Calculated properties

r2SCAN+rVV10 run on MgBe7Te8 (space group F-43m) finished: bulk modulus = 57 GPa
r2SCAN+U run on Na2MgMnF6 (space group #146) finished: bulk modulus = 75 GPa